According to HSE06 hybrid DFT, Pu₂ZnGa₃ [R-3m] has a calculated energy gap of 0.00 eV.
According to DFT-LDA, chalcopyrite zinc germanium diphosphide has a calculated energy gap of 1.09 eV. Experiment gives ZnGeP2 (I-42d) a band gap of 2.2 eV.
At the HSE12s level, the (110) surface of Fe5Pt4Pd [P2/m] (4.6 Å film) shows a calculated energy gap of 0.00 eV.
According to GGA-PBEsol, CaAu₂AgAl₂ (11-20) [P-3m1] (11.1-Å-thick slab) has a calculated energy gap of 0.00 eV.
At the optB86b-vdW level, SrRu2SiP [I4mm] shows a calculated energy gap of 0.00 eV.
At the HSE06 hybrid DFT level, Cs₂Rh₂NiS₄ (110) [Fmmm] (5.1-Å-thick slab) (remark: doubtful) shows a calculated energy gap of 0.60 eV.
At the r2SCAN+SOC level, Ba₃Ag₂Sn₂ (010) [C2/m] (9.9-Å-thick slab) shows a calculated energy gap of 0.00 eV.
According to HISS, K₆AsBi (11-20) [P-6m2] (14.9-Å-thick slab) has a calculated energy gap of 0.38 eV.
At the r2SCAN+rVV10 level, the (100) surface of Ga2Al3O8 [C2/m] (13.5 Å film) shows a calculated energy gap of 0.00 eV.
According to DD-r2SCANH, NaLi3H12Si8O24 [P1] has a calculated energy gap of 9.81 eV.
According to HISS, Ti₃Cu₄Si₂ (10-10) [P-62m] (10.5-Å-thick slab) has a calculated energy gap of 0.00 eV.
At the r2SCAN meta-GGA level, TiHfZr₇ [P-6m2] shows a calculated energy gap of 0.00 eV.
According to sX-LDA, a two-dimensional crystal of Hf₂Pt₂S₃Se₅ [Cm] (1 monolayer) has a calculated energy gap of 0.92 eV.
At the HISS level, KBaSb [F-43m] shows a calculated energy gap of 1.96 eV.
According to HISS, Sc₂RuZn₂ (110) [I4/mmm] (6.8-Å-thick slab) has a calculated energy gap of 0.00 eV.
At the r2SCAN meta-GGA level, BaMg₂FeH₈ (10-10) [P-3m1] (11.7-Å-thick slab) shows a calculated energy gap of 1.91 eV.
At the GGA-PBEsol level, Y₄HfRh₅ (110) [P4/mmm] (9.4-Å-thick slab) shows a calculated energy gap of 0.00 eV.
According to HISS+SOC, Ta₃MoGa₂C₂ (11-20) [P3m1] (4.6-Å-thick slab) has a calculated energy gap of 0.00 eV.
At the HSE06 hybrid DFT level, Zr4Sn2CN [P-3m1] shows a calculated energy gap of 0.00 eV.
According to HSEsol, NaLiSeO₄ (100) [I-4] (7.9-Å-thick slab) has a calculated energy gap of 5.89 eV.
At the HSE06 hybrid DFT level, Pd₇InSb₂As₂ (001) [C2/m] (15.1-Å-thick slab) shows a calculated energy gap of 0.00 eV.
According to HSE06 hybrid DFT, NbAu₂ [P6/mmm] has a calculated energy gap of 0.00 eV.
At the HSE06 hybrid DFT level, the (110) surface of PdNiIn2 [Fm-3m] (6.8 Å film) shows a calculated energy gap of 0.00 eV.
According to DD-r2SCANH, K₂SBr₃Cl₃ [Fmm2] has a calculated energy gap of 3.17 eV.